{"compound": "Cd4TlBiAs4", "space_group": "P2/m", "system": "(001) surface", "method": "r2SCAN+rVV10", "work function [eV]": 3.8}
{"compound": "(01-11) TiVAs2 surface", "space_group": "No. 164", "method": "r2SCAN meta-GGA", "work function [eV]": 4.7}
{"compound": "(10-1) HfTi4N surface", "space_group": "No. 15", "method": "r2SCAN meta-GGA", "work function [eV]": 3.5}
{"compound": "(130) Th2Mn2In surface", "space_group": "No. 65", "method": "r2SCAN meta-GGA", "work function [eV]": 3.9}
{"compound": "(112) Gd2CrNiSi4 surface", "space_group": "No. 59", "method": "r2SCAN meta-GGA", "work function [eV]": 3.8}
{"compound": "(131) Fe7Ge surface", "space_group": "No. 12", "method": "r2SCAN+rVV10", "work function [eV]": 3.9}
{"compound": "(112) Fe2MnAl surface", "space_group": "No. 139", "method": "r2SCAN meta-GGA", "work function [eV]": 4.7}
{"compound": "(103) InSn3Sb surface", "space_group": "No. 74", "method": "r2SCAN+rVV10", "work function [eV]": 4.3}
{"compound": "YCo4Si2", "space_group": "P42/mnm", "system": "(211) surface", "method": "r2SCAN meta-GGA", "work function [eV]": 4.0}
{"compound": "TaMn", "space_group": "P4/nmm", "system": "(110) surface", "method": "r2SCAN meta-GGA", "work function [eV]": 4.4}
{"compound": "(011) LaCo4Ru surface", "space_group": "No. 65", "method": "r2SCAN meta-GGA", "work function [eV]": 3.5}
{"compound": "(310) TaV5C3 surface", "space_group": "No. 12", "method": "r2SCAN meta-GGA", "work function [eV]": 3.6}